First-principles data

We ran RPBE on a (100) slab of Nb2CN in C2/m, no. 12 (13.4-Å-thick slab) (remark: doubtful: it includes the strain energy of another functional's geometry) and found that its surface energy is 1.18 J/m2. When a (100) slab of LaNiBP in P4/nmm, no. 129 (8.1-Å-thick slab) is calculated with PBEsol, the theoretical band gap is 0.00 eV.